Relaxed structures from a DFT study of interstitial O at the Ga core of the 30° Shockley partial in GaAs (F-43m)

They can include metastable forms and reference structures, such as a clean host or a free molecule. Learned potentials proposed many of the starting structures, and made any amorphous part.

The defect in the perfect supercell (As288Ga288O), relaxed in r2SCAN:
577
Lattice="20.8284 -19.6372 0 20.8284 19.6372 0 0 0 16.0337" pbc="T T T"
As 20.825 -17.187 0
Ga 23.139 -16.366 0
As 16.199 -13.913 0
As 23.141 -13.911 0
Ga 18.513 -13.094 0
Ga 25.456 -13.092 -0.001
As 11.573 -10.636 0.001
As 18.514 -10.639 0
As 25.457 -10.637 -0.001
Ga 13.886 -9.819 0
Ga 20.827 -9.82 -0.001
Ga 27.772 -9.817 -0.001
As 13.886 -7.364 0
As 20.827 -7.365 -0.001
As 27.782 -7.363 -0.001
Ga 9.261 -6.544 0.001
Ga 16.2 -6.546 0
As 9.258 -4.09 0.001
As 16.199 -4.091 -0.001
Ga 4.629 -3.272 0.001
Ga 11.572 -3.272 0
Ga 18.513 -3.274 -0.001
As 4.628 -0.818 0
As 11.571 -0.817 -0.001
As 18.514 -0.819 -0.001
As 39.336 -0.828 -0.001
Ga 6.942 0 0
Ga 13.885 0.001 -0.001
Ga 20.828 -0.001 -0.001
As 6.941 2.454 -0.001
As 13.886 2.456 -0.001
As 20.829 2.453 0.001
Ga 9.255 3.271 -0.001
Ga 16.2 3.274 0.001
Ga 23.143 3.273 -0.001
Ga 37.026 3.269 -0.001
As 16.2 5.73 0.003
As 23.144 5.727 0.003
As 30.085 5.732 -0.001
Ga 18.516 6.544 0.006
Ga 25.458 6.547 0.001
Ga 32.4 6.546 -0.001
As 18.52 8.998 0.013
As 25.46 9.002 0.004
Ga 13.887 9.75 0.003
Ga 20.834 9.82 0.009
Ga 27.773 9.821 0.001
As 20.839 12.274 0.012
As 27.776 12.275 0.002
Ga 23.151 13.092 0.004
As 23.143 15.547 0.002
Ga 18.488 16.352 -0.001
Ga 20.822 19.631 0
Ga 16.361 13.057 0.128
As 14.119 12.156 0.409
Ga 19.668 -16.368 2.004
As 19.67 -13.913 2.004
As 26.614 -13.909 2.004
Ga 15.042 -13.093 2.003
Ga 21.984 -13.093 2.003
As 15.043 -10.638 2.004
As 21.985 -10.639 2.003
As 28.931 -10.637 2.003
Ga 10.416 -9.817 2.004
Ga 17.356 -9.82 2.003
Ga 24.299 -9.819 2.002
As 10.416 -7.363 2.005
As 17.356 -7.365 2.003
As 24.3 -7.365 2.001
As 31.262 -7.367 2.001
Ga 12.729 -6.545 2.004
Ga 19.669 -6.547 2.002
Ga 26.615 -6.546 1.998
As 5.787 -4.088 2.005
As 12.728 -4.09 2.004
As 19.67 -4.092 2.002
As 26.613 -4.092 1.996
As 33.561 -4.128 1.972
Ga 8.101 -3.271 2.005
Ga 15.042 -3.273 2.003
Ga 21.983 -3.273 2.001
Ga 28.928 -3.274 1.992
Ga 35.868 -3.294 1.999
As 1.158 -0.816 2.005
As 8.101 -0.817 2.004
As 15.042 -0.818 2.003
As 21.984 -0.819 2.002
As 28.928 -0.818 1.995
As 35.868 -0.834 1.999
Ga 3.472 0.002 2.005
Ga 10.415 0.001 2.004
Ga 17.356 0 2.003
Ga 24.298 0 2
Ga 31.244 -0.001 1.989
Ga 38.18 -0.008 2.003
As 38.183 2.448 2.003
As 3.471 2.456 2.004
As 10.415 2.456 2.003
As 17.357 2.454 2.004
As 24.299 2.455 2.003
As 31.241 2.455 1.997
Ga 5.785 3.273 2.004
Ga 12.729 3.276 2.003
Ga 19.672 3.271 2.005
Ga 26.613 3.274 2
Ga 33.556 3.27 2
As 12.73 5.732 2.003
As 19.674 5.725 2.01
As 26.614 5.729 2.004
As 33.557 5.726 2.003
Ga 8.1 6.545 2.004
Ga 15.051 6.537 2.018
Ga 21.988 6.545 2.008
Ga 28.928 6.55 2.003
As 15.059 8.993 2.031
As 21.991 9 2.012
As 28.929 9.004 2.005
Ga 10.417 9.818 2.006
Ga 17.384 9.803 2.034
Ga 24.304 9.821 2.008
As 24.308 12.275 2.01
Ga 26.62 13.095 2.006
As 19.674 15.548 2.005
Ga 21.986 16.368 2.006
As 17.476 12.253 2.118
Ga 19.756 13.097 2.056
Ga 33.579 -6.579 2.202
As 20.827 -17.183 4.008
Ga 23.141 -16.365 4.008
As 16.199 -13.912 4.007
As 23.142 -13.91 4.008
Ga 18.513 -13.093 4.007
Ga 25.456 -13.091 4.008
As 11.572 -10.636 4.008
As 18.513 -10.639 4.007
As 25.457 -10.637 4.006
Ga 13.886 -9.819 4.008
Ga 20.827 -9.82 4.007
Ga 27.771 -9.818 4.005
As 13.885 -7.364 4.008
As 20.826 -7.365 4.006
As 27.771 -7.364 4.003
Ga 9.261 -6.544 4.009
Ga 16.198 -6.546 4.007
Ga 23.14 -6.546 4.003
Ga 30.086 -6.546 3.997
As 9.258 -4.09 4.009
As 16.198 -4.092 4.007
As 23.14 -4.092 4.003
As 30.087 -4.092 3.994
As 37.032 -4.094 4.012
Ga 4.631 -3.27 4.01
Ga 11.572 -3.272 4.008
Ga 18.511 -3.274 4.005
Ga 25.454 -3.273 3.999
Ga 32.407 -3.281 3.968
As 4.63 -0.816 4.009
As 11.571 -0.817 4.008
As 18.513 -0.819 4.006
As 25.455 -0.818 4.002
As 32.399 -0.824 3.992
As 39.342 -0.821 4.009
Ga -0.001 -0.001 4.009
Ga 6.944 0.002 4.009
Ga 13.885 0 4.008
Ga 20.826 -0.001 4.006
Ga 27.769 0.001 3.998
Ga 34.714 -0.007 4
As 34.713 2.449 4.004
As 6.943 2.456 4.008
As 13.886 2.455 4.008
As 20.828 2.453 4.009
As 27.77 2.456 4.003
Ga 9.257 3.274 4.008
Ga 16.202 3.266 4.012
Ga 23.142 3.273 4.007
Ga 30.084 3.276 3.999
Ga 37.026 3.27 4.006
As 9.258 5.728 4.008
As 16.207 5.719 4.02
As 23.144 5.728 4.011
As 30.085 5.73 4.005
Ga 11.573 6.545 4.01
Ga 18.523 6.534 4.022
Ga 25.457 6.548 4.008
Ga 32.4 6.546 4.006
As 11.575 8.999 4.011
As 18.531 8.986 4.035
As 25.46 9.002 4.012
Ga 13.894 9.803 4.042
Ga 20.843 9.814 4.023
Ga 27.773 9.824 4.008
As 27.775 12.278 4.011
Ga 23.179 13.094 4.03
As 23.147 15.548 4.011
Ga 18.518 16.361 4.012
As 20.88 12.268 4.053
Ga 16.231 13.091 4.065
As 13.921 12.253 4.155
Ga 19.67 -16.365 6.012
As 19.67 -13.911 6.012
As 26.614 -13.909 6.012
Ga 15.042 -13.092 6.011
Ga 21.984 -13.092 6.012
As 15.043 -10.638 6.012
As 21.984 -10.638 6.011
As 28.928 -10.636 6.011
Ga 10.416 -9.817 6.012
Ga 17.356 -9.82 6.011
Ga 24.297 -9.819 6.009
As 10.417 -7.362 6.013
As 17.355 -7.365 6.01
As 24.296 -7.364 6.007
As 31.239 -7.36 6.01
Ga 12.73 -6.545 6.013
Ga 19.667 -6.546 6.008
Ga 26.609 -6.544 6.004
As 5.788 -4.089 6.015
As 12.729 -4.091 6.012
As 19.667 -4.092 6.009
As 26.61 -4.09 6.002
As 33.552 -4.085 5.992
Ga 8.102 -3.271 6.014
Ga 15.042 -3.273 6.011
Ga 21.98 -3.273 6.006
Ga 28.925 -3.271 5.996
Ga 35.87 -3.275 6.012
As 1.158 -0.818 6.014
As 8.101 -0.817 6.013
As 15.042 -0.819 6.012
As 21.983 -0.819 6.009
As 28.925 -0.816 6.001
As 35.869 -0.82 6.01
Ga 3.472 0.001 6.013
Ga 10.415 0 6.013
Ga 17.357 -0.004 6.013
Ga 24.296 0.002 6.005
Ga 31.24 0.002 5.993
Ga 38.184 -0.002 6.012
As 17.359 2.45 6.015
As 3.471 2.455 6.013
As 10.414 2.455 6.012
As 24.298 2.456 6.009
As 31.24 2.458 6.001
As 38.184 2.453 6.012
Ga 5.785 3.273 6.012
Ga 12.729 3.271 6.013
Ga 19.674 3.267 6.017
Ga 26.611 3.276 6.005
Ga 33.556 3.272 6.007
As 12.731 5.726 6.014
As 19.678 5.72 6.024
As 26.614 5.731 6.011
As 33.556 5.727 6.01
Ga 8.1 6.547 6.012
Ga 15.048 6.534 6.025
Ga 21.991 6.542 6.019
Ga 28.926 6.555 6.005
As 15.055 8.985 6.036
As 21.995 8.996 6.026
As 28.929 9.007 6.011
Ga 10.414 9.822 6.013
Ga 17.367 9.813 6.033
Ga 24.308 9.818 6.02
As 24.322 12.273 6.032
Ga 19.692 13.092 6.038
Ga 26.63 13.094 6.022
As 19.676 15.546 6.019
Ga 21.989 16.365 6.016
Ga 33.55 -6.535 6.086
As 17.381 12.268 6.059
As 20.827 -17.183 8.017
Ga 23.141 -16.365 8.016
As 16.199 -13.91 8.016
As 23.141 -13.91 8.016
Ga 18.513 -13.092 8.016
Ga 25.455 -13.092 8.015
As 11.573 -10.635 8.016
As 18.513 -10.638 8.016
As 25.453 -10.637 8.014
Ga 13.887 -9.818 8.016
Ga 20.826 -9.819 8.015
Ga 27.766 -9.817 8.012
As 13.887 -7.363 8.017
As 20.821 -7.365 8.012
As 27.76 -7.362 8.009
Ga 9.264 -6.545 8.021
Ga 16.201 -6.546 8.016
Ga 23.132 -6.545 8.008
Ga 30.072 -6.54 8.004
As 9.259 -4.09 8.018
As 16.199 -4.092 8.016
As 23.134 -4.091 8.009
As 30.077 -4.085 8.001
As 37.027 -4.091 8.02
Ga 4.63 -3.272 8.019
Ga 11.572 -3.273 8.017
Ga 18.513 -3.275 8.015
Ga 25.446 -3.269 8.002
Ga 32.391 -3.259 7.985
As 4.629 -0.817 8.018
As 11.572 -0.819 8.017
As 18.514 -0.821 8.016
As 25.45 -0.815 8.008
As 32.391 -0.805 8
As 39.341 -0.819 8.017
Ga -0.001 -0.001 8.018
Ga 6.943 0.001 8.017
Ga 13.886 -0.002 8.017
Ga 20.828 -0.003 8.016
Ga 27.763 0.006 8.002
Ga 34.71 0.003 8.011
As 6.942 2.455 8.017
As 13.887 2.452 8.017
As 20.831 2.451 8.02
As 27.767 2.461 8.008
As 34.712 2.457 8.013
Ga 9.257 3.273 8.016
Ga 16.203 3.265 8.021
Ga 23.144 3.271 8.017
Ga 30.076 3.294 7.995
Ga 37.027 3.273 8.015
As 9.257 5.728 8.016
As 16.206 5.718 8.025
As 23.147 5.725 8.022
As 30.082 5.743 8.008
Ga 11.571 6.545 8.017
Ga 18.519 6.541 8.027
Ga 25.46 6.546 8.018
Ga 32.401 6.548 8.014
As 11.571 9.001 8.016
As 18.522 8.995 8.035
As 25.463 9 8.023
Ga 13.886 9.816 8.029
Ga 20.836 9.817 8.028
Ga 27.776 9.82 8.02
As 13.894 12.272 8.047
As 20.841 12.271 8.04
As 27.781 12.274 8.025
Ga 23.153 13.092 8.029
As 23.145 15.546 8.021
Ga 18.514 16.364 8.021
Ga 16.209 13.093 8.052
Ga 19.669 -16.366 10.021
As 19.67 -13.911 10.02
As 26.612 -13.91 10.02
Ga 15.044 -13.089 10.02
Ga 21.983 -13.093 10.02
As 15.044 -10.635 10.021
As 21.982 -10.638 10.019
As 28.923 -10.636 10.017
Ga 10.417 -9.818 10.022
Ga 17.358 -9.818 10.021
Ga 24.295 -9.819 10.017
Ga 31.235 -9.812 10.012
As 10.419 -7.364 10.024
As 17.357 -7.364 10.021
As 24.282 -7.365 10.012
As 31.23 -7.357 10.007
Ga 12.732 -6.546 10.022
Ga 19.671 -6.546 10.02
Ga 26.588 -6.541 10.003
Ga 33.545 -6.535 10.005
As 5.787 -4.09 10.024
As 12.729 -4.091 10.021
As 19.67 -4.092 10.02
As 26.596 -4.087 10.005
As 33.539 -4.074 9.987
Ga 8.101 -3.273 10.022
Ga 15.043 -3.274 10.021
Ga 21.983 -3.274 10.018
Ga 28.904 -3.262 9.995
Ga 35.859 -3.27 10.015
As 1.156 -0.819 10.022
As 8.1 -0.818 10.021
As 15.043 -0.82 10.021
As 21.985 -0.82 10.02
As 28.917 -0.806 10.004
As 35.866 -0.816 10.017
Ga 3.47 0 10.022
Ga 10.414 -0.001 10.021
Ga 17.358 -0.005 10.021
Ga 24.299 0 10.017
Ga 38.182 -0.001 10.021
Ga 31.216 0.054 9.976
As 17.36 2.449 10.023
As 3.47 2.454 10.021
As 10.414 2.454 10.02
As 24.301 2.454 10.021
As 31.23 2.494 9.999
As 38.184 2.454 10.02
Ga 5.784 3.272 10.02
Ga 12.728 3.27 10.02
Ga 19.673 3.269 10.024
Ga 26.614 3.274 10.017
Ga 33.557 3.278 10.016
As 12.73 5.724 10.02
As 19.676 5.723 10.029
As 26.616 5.728 10.022
As 33.558 5.732 10.019
Ga 8.098 6.546 10.019
Ga 15.045 6.539 10.025
Ga 21.99 6.544 10.026
Ga 28.929 6.549 10.02
As 15.047 8.993 10.028
As 21.991 8.998 10.031
As 28.931 9.002 10.023
Ga 17.361 9.818 10.037
Ga 24.305 9.818 10.027
As 24.307 12.273 10.031
Ga 19.675 13.09 10.039
Ga 26.62 13.093 10.026
As 19.67 15.545 10.026
Ga 21.985 16.364 10.025
As 17.36 12.272 10.057
Ga 32.334 -3.15 11.914
As 20.826 -17.184 12.025
Ga 23.14 -16.366 12.025
As 16.2 -13.908 12.025
As 23.14 -13.911 12.024
Ga 18.514 -13.091 12.025
Ga 25.454 -13.092 12.024
As 11.573 -10.636 12.026
As 18.514 -10.637 12.025
As 25.452 -10.638 12.022
Ga 13.887 -9.818 12.026
Ga 20.828 -9.819 12.025
Ga 27.764 -9.817 12.019
As 13.888 -7.364 12.026
As 20.827 -7.365 12.025
As 27.734 -7.361 12.004
Ga 9.261 -6.545 12.027
Ga 16.201 -6.546 12.025
Ga 23.14 -6.546 12.024
Ga 30.032 -6.535 11.986
As 9.258 -4.091 12.026
As 16.2 -4.092 12.025
As 23.139 -4.092 12.022
As 30.06 -4.074 11.99
As 37.02 -4.089 12.021
Ga 4.628 -3.273 12.028
Ga 11.572 -3.273 12.025
Ga 18.514 -3.274 12.025
Ga 25.451 -3.272 12.018
As 4.627 -0.818 12.026
As 11.571 -0.819 12.025
As 18.515 -0.82 12.026
As 25.455 -0.818 12.021
As 39.338 -0.82 12.026
As 32.37 -0.727 11.974
Ga 6.941 -0.001 12.025
Ga 13.886 -0.001 12.025
Ga 20.828 -0.002 12.025
Ga 27.769 0.004 12.016
Ga 34.713 0.006 12.022
As 6.941 2.454 12.025
As 13.886 2.453 12.025
As 20.83 2.453 12.028
As 27.77 2.458 12.022
As 34.715 2.46 12.022
Ga 9.255 3.271 12.024
Ga 16.201 3.267 12.026
Ga 23.144 3.272 12.025
Ga 30.083 3.28 12.021
Ga 37.028 3.276 12.024
As 9.253 5.725 12.023
As 16.204 5.72 12.027
As 23.146 5.726 12.03
As 30.085 5.733 12.025
Ga 11.568 6.539 12.021
Ga 18.517 6.542 12.032
Ga 25.459 6.546 12.027
Ga 32.401 6.547 12.025
As 11.563 8.993 12.013
As 18.518 8.996 12.038
As 25.461 9 12.03
Ga 13.871 9.81 12.019
Ga 20.832 9.817 12.034
Ga 27.774 9.82 12.027
As 13.879 12.263 11.977
As 20.834 12.271 12.04
As 27.776 12.274 12.029
Ga 23.148 13.092 12.034
As 23.142 15.546 12.029
Ga 18.51 16.362 12.029
Ga 20.824 19.635 12.026
Ga 16.187 13.1 12.054
Ga 33.367 -6.364 13.726
As 33.47 -3.942 13.878
Ga 19.668 -16.367 14.029
As 19.67 -13.912 14.029
As 26.61 -13.912 14.028
Ga 15.043 -13.092 14.03
Ga 21.984 -13.093 14.029
As 15.043 -10.637 14.03
As 21.985 -10.638 14.029
As 28.921 -10.639 14.025
Ga 10.416 -9.818 14.03
Ga 17.357 -9.819 14.03
Ga 24.299 -9.819 14.029
Ga 31.234 -9.823 14.008
As 10.417 -7.363 14.031
As 17.357 -7.365 14.03
As 24.299 -7.364 14.029
As 31.173 -7.37 13.979
Ga 12.731 -6.545 14.03
Ga 19.67 -6.547 14.029
Ga 26.613 -6.544 14.03
As 5.787 -4.09 14.031
As 12.729 -4.091 14.03
As 19.67 -4.092 14.029
As 26.61 -4.09 14.022
Ga 8.101 -3.272 14.03
Ga 15.043 -3.273 14.029
Ga 21.984 -3.274 14.028
Ga 28.923 -3.269 14.011
Ga 35.832 -3.299 14.013
As 1.154 -0.82 14.03
As 8.1 -0.818 14.029
As 15.043 -0.818 14.029
As 21.985 -0.819 14.028
As 28.925 -0.815 14.021
As 35.867 -0.833 14.027
Ga 3.468 -0.001 14.03
Ga 10.414 0 14.029
Ga 17.357 -0.001 14.03
Ga 24.299 0 14.026
Ga 31.239 0.007 14.025
Ga 38.176 -0.005 14.03
As 3.469 2.453 14.029
As 10.413 2.454 14.028
As 17.358 2.454 14.032
As 24.3 2.454 14.029
As 31.24 2.461 14.027
As 38.183 2.452 14.028
Ga 5.783 3.271 14.029
Ga 12.728 3.271 14.028
Ga 19.672 3.271 14.031
Ga 26.614 3.274 14.027
Ga 33.556 3.273 14.028
As 12.727 5.726 14.027
As 19.674 5.726 14.036
As 26.615 5.729 14.031
As 33.557 5.728 14.029
Ga 8.095 6.544 14.027
Ga 15.043 6.54 14.027
Ga 21.988 6.545 14.034
Ga 28.928 6.55 14.029
As 15.045 8.995 14.019
As 21.989 9 14.037
As 28.93 9.003 14.031
Ga 17.362 9.816 14.043
Ga 24.303 9.819 14.034
As 24.307 12.273 14.035
Ga 19.67 13.089 14.041
Ga 26.62 13.093 14.032
As 19.666 15.543 14.035
Ga 21.981 16.362 14.033
As 17.354 12.268 14.06
O 34.265 -6.344 15.296
Ga 23.14 -6.546 16.032
Ga 30.1 -6.536 16.023
As 23.141 -4.092 16.031
As 30.081 -4.088 16.017
As 37.005 -4.129 16.027
Ga 25.455 -3.272 16.027
Ga 32.402 -3.298 15.985
As 25.456 -0.818 16.029
As 32.398 -0.832 16.025
Ga 27.77 0.001 16.027
Ga 34.71 -0.009 16.028
As 34.713 2.448 16.031
As 27.771 2.456 16.03
Ga 30.084 3.278 16.03
As 9.253 5.725 16.032
Ga 11.566 6.544 16.029
As 11.558 9 16.024
